First-principles data

Compound & Case & Method & Remark & Impurity segregation energy at the most favourable site with respect to a substitutional lattice site in bulk NiSi (negative = exothermic) [eV] \\
\hline
S substitution for Si at the (011) TB in MnP-type NiSi & 0.66 nm² per solute atom & DFT (r2SCAN) & not checked against measurements & -0.22 \\